Simulation summary

We ran TASK on r2SCAN+rVV10 geometries on a shorted capacitor of polar (Pca21) Hf0.5Zr0.5O2 (001) between Mo(110) electrodes (8 cation planes thick, ordered alloy, bcc Mo strained to fit the film, abrupt single-domain model, polarization counted from cubic fluorite, with 1/2 O added and 1/2 H added for each outermost cation at its top interface, polarized away from the top interface) (remark: not checked against measurements) and found that its ΔΦ$_{Bn}$ (top interface, vs. stoichiometric interface) is 0.25 eV.